First-principles data

We ran DFT-r2SCAN on GaPtNb in P-6m2, #187 and found that its interband ε2 (0.5 eV) is 63, its interband ε2 (0.75 eV) is 58, its interband ε2 (1 eV) is 33, its interband ε2 (1.25 eV) is 35, its interband ε2 (1.5 eV) is 36 and its interband ε2 (2 eV) is 22.